First-principles data

Formula; Space group; Theory; Result
cubic O₃SnSr; -; MACE-MPA-0+D3(BJ) (machine-learned potential); "shear modulus (Hill average) 89.09 GPa; Young's modulus (Hill average) 222.5 GPa; elastic constant C11 292.9 GPa; elastic constant C12 75.21 GPa; elastic constant C44 77.90 GPa; Poisson's ratio (Hill average) 0.249"
Co3Cu2Al2; R3m; EAM (force field); "shear modulus (Hill average) 35.45 GPa; Young's modulus (Hill average) 93.97 GPa; elastic constant C11 144.4 GPa; elastic constant C12 65.26 GPa; elastic constant C13 54.16 GPa; elastic constant C33 172.1 GPa"